Ni$_3$V$_3$Nb$_6$C$_2$ (space group Imm2) was studied in r²SCAN, where its niobium 4d occupation number per atom equals 4.2, its centroid of the occupied Nb 4d PDOS (E$_F$ = 0) equals -2.49 eV, its vanadium 3d occupation number per atom equals 3.9, its centroid of the occupied V 3d PDOS (E$_F$ = 0) equals -1.77 eV, its nickel 3d occupation number per atom equals 8.7 and its centroid of the occupied Ni 3d PDOS (E$_F$ = 0) equals -2.44 eV. Within r²SCAN, SnAg$_3$Ba (space group Imma) is found to have a tin 5p occupation number per atom of 3.6 and a centroid of the occupied Sn 5p PDOS (E$_F$ = 0) of -2.34 eV. Pt$_3$Sr$_3$Si (space group C2/m) was studied in r²SCAN, where its platinum 5d occupation number per atom equals 9.3, its centroid of the occupied Pt 5d PDOS (E$_F$ = 0) equals -3.12 eV, its silicon 3p occupation number per atom equals 3.1 and its centroid of the occupied Si 3p PDOS (E$_F$ = 0) equals -3.75 eV. SrPdZn2In (space group Imm2) was studied in r²SCAN, where its palladium 4d occupation number per atom equals 9.6, its centroid of the occupied Pd 4d PDOS (E$_F$ = 0) equals -3.05 eV, its zinc 3d occupation number per atom equals 10, its centroid of the occupied Zn 3d PDOS (E$_F$ = 0) equals -7.39 eV, its indium 5s occupation number per atom equals 1.6 and its centroid of the occupied In 5s PDOS (E$_F$ = 0) equals -5.57 eV.